Calculated properties

reaction Al(iPr-amd)(C2H5)2* → Al(C2H5)2* + iPr-amd* on Al/Cu-terminated η2-CuAl(001) (axes b < c < a), iPr-amd: N,N'-diisopropylacetamidinate by optB88-vdW//rev-vdW-DF2 (remark: this method puts whole depositions too far uphill) -> energy change of the surface reaction, each species adsorbed on its own -0.43 eV